sinoite (disilicon dinitride oxide), N vacancy defect (Vac_N), charge 0, spin 1/2, about C1 symmetry, nucleus: Si with 1 O at 1.62 Å and 2 N at 1.72 to 1.74 Å, with the most spin by DFT-HSE06 (remark: a lower, rearranged state exists; the state is in doubt; the isotropic part lacks core polarization) → eigenvalue of A(²⁹Si) closest to zero -628 MHz, ²⁹Si principal hyperfine coupling constant (intermediate in magnitude) -630 MHz, largest-magnitude principal component of A(²⁹Si) -763 MHz
gas-phase electron-impact dissociative ionization InOCl + e⁻ → Cl⁺ + InO + 2e⁻ by r2SCAN-D4//ωB97X-D3(BJ) (remark: not checked against measurements) → thermochemical onset at 0 K 16.35 eV
hydroxylated monoclinic ZrO₂ (1̄11) facet with 4.5 μ-OH groups per nm², surface Zr atom (bonded to 6 O, and to N of the adsorbate; 1.5 Å below the adsorbate-free surface's top heavy atom; one of 2 alike) beside the adsorbed product of the step O-Zr(NMe2)3* + O3 → O-Zr(NMe2)2(NMeCH2-OOOH)* (earlier: Zr(NMe2)4 binds at O-H and loses NMe2 as HNMe2), surface coverage 0.75 nm⁻² by HSE06 ΔSCF on r2SCAN+rVV10 geometries (remark: its lab check passed, but had no case like this; its calibration, in a metal, may not carry over; the product may have lower forms; less sure for a transition metal in a compound) → Zr 3d5/2 BE (vs. E_vac of the adsorbate-free surface, one-point calibration to experiment) 186.08 eV
Ni_3 cluster supported on a MoSe₂ monolayer by r2SCAN+rVV10 (remark: this method missed its lab check; reactions weren't searched for, so a lower one may exist) → energy difference E(surface bonds broken) − E(lowest intact form) -1.47 eV
Ta impurity in a Σ5(001) twist boundary of FCC Rh, substituted for Rh, areal solute concentration 2.77 atoms/nm² by PBEsol + Landauer transport (remark: the same calculation in r2SCAN missed its lab check on pure metals' clean boundaries; the solute changed the boundary's structure; may not be converged) → segregation-induced change in GB specific resistance 0.104 fΩ m², resistance-area product 0.525 fΩ m², mean electron reflectivity 55.4 %, ballistic Landauer conductance per unit area 1.054 ×10¹⁵ S/m²
aluminum nitride, P atom occupying an Al lattice site (P_Al), charge -3, spin 1/2, about C1 symmetry, nucleus: Al with 4 N at 1.85 to 1.90 Å, 5.64 Å from the atom with the most spin by DFT-HSE06 (remark: this charge is never the stable one) → aluminum-27 nuclear quadrupole coupling eQV_zz/h 3.27 MHz, electric field gradient asymmetry parameter 0.82, Voronoi spin population of the atom 0.003 electrons, l = 0 projected spin population in the atom's PAW sphere 0.001 electrons, integrated p spin density inside the atomic PAW sphere 0.001 electrons
gaseous Zr(NMe2)3(SH) by PBE0-D3(BJ) → interatomic distance between the central zirconium atom and the nitrogen atom of the ligand 2.028 Å, interatomic distance between the central zirconium atom and the sulfur atom of the ligand 2.513 Å, q(Zr) of the central atom, IAO 1.29 e, central-atom Zr charge from Bader charge analysis 2.32 e
bare MgO(100), reacted F2 (split into 2 × F (on Mg)), coverage 0.71 per nm² by r2SCAN on r2SCAN+rVV10 geometries (remark: other products may be lower) → adsorbate-induced vacuum level shift relative to the adsorbate-free surface 0.55 eV
F_ad on Mo(321) by RPBE//rev-vdW-DF2 (remark: the same calculation in rev-vdW-DF2 missed its lab check on binding energies) → harmonic free energy of adsorption at 10 Pa and 200 °C -4.34 eV, harmonic free energy of adsorption at 10 Pa and 300 °C -4.13 eV, harmonic free energy of adsorption at 10 Pa and 400 °C -3.92 eV
amorphous phase of In-Ga-Zn-O with 3:1:1 cation stoichiometry, O atom (bonded to 2 In and 1 Ga; 2.71 Å from the defect) at interstitial H (charge -1; as H on metal; nearest metals In at 1.7 Å, In at 2.1 Å, In at 3.1 Å, In at 3.5 Å and Ga at 4.0 Å) by DFT-r2SCAN (remark: such values missed their lab check; a learned potential made the glass; usually not the lowest form at this charge; includes a lasting rearrangement of the glass) → oxygen-17 quadrupolar coupling C_Q 5.95 MHz, quadrupolar asymmetry parameter ηQ 0.41
a free-standing (111) film of 5 cation layers cut from monoclinic (P21/c) HfO2, with 5 H2O taken up on each face per 49 Å² cell by PBEsol on r2SCAN+rVV10 geometries (remark: not checked against measurements; some molecules are loosely bound and turn easily; sensitive to the arrangement of H) → magnitude of the vacuum potential step across the slab 0.01 eV
amorphous Al₂O₃ surface with an OH density of 7.2 nm⁻², reaction Mo(CO)6 → Mo(CO)5* + CO at a full inhibitor layer of 1,2,4-triazole (bound by triazole + OH* → C2H2N3* + H2O; 2.7 per nm²), less one molecule per cell,, in-plane cell area 1.11 nm² by r2SCAN+rVV10 (remark: one patch of a glass that a learned potential made; the slab has a lower form) → d(Mo–O) of the reacting pair at the TS 2.71 Å, d(Mo–C) of the reacting pair at the TS 2.71 Å